Simulation summary

DD-PBE0 on HSE06 geometries predicts that a Nb interstitial in diamond cubic elemental silicon (charge +1, spin 1, about C3v symmetry, nucleus: Si with 4 Si at 2.34 to 2.46 Å and 1 Nb at 2.81 Å, 2.81 Å from the atom with the most spin, mean of 3 alike) (remark: sensitive to the k-mesh; the isotropic part lacks core polarization) has an isotropic hyperfine constant a(²⁹Si) of 1.24 MHz and a silicon-29 dipolar hyperfine coupling constant (A∥ − A_iso)/2 of -2.15 MHz.
DD-PBE0 on HSE06 geometries gives Cl on the C site adjacent to a C vacancy in 4H-carborundum (4H polytype, charge +2, spin 1/2, on the quasi-cubic site of C and the quasi-cubic site of C, about C1 symmetry, nucleus: Si with 4 C at 1.88 to 1.89 Å, 6.25 Å from the atom with the most spin) (remark: the isotropic part lacks core polarization) an isotropic hyperfine constant a(²⁹Si) of -15.5 MHz and a silicon-29 dipolar hyperfine coupling constant (A∥ − A_iso)/2 of -2.36 MHz.
DFT-HSE06 gives Fe on the Si site in low quartz (silicon(IV) oxide) (charge +1, spin 3/2, about C2 symmetry, nucleus: Si with 4 O at 1.59 to 1.66 Å, 3.21 Å from the atom with the most spin, mean of 2 alike) (remark: the isotropic part lacks core polarization) an isotropic hyperfine constant a(²⁹Si) of -9.78 MHz and a silicon-29 dipolar hyperfine coupling constant (A∥ − A_iso)/2 of -1.32 MHz.